{"formula": "BeZnS2", "sg": "R3m", "case": "+2% biaxial strain in the (0001) plane", "xc": "HSE06+D3(BJ)", "calculated Eg^dir [eV]": 4.525}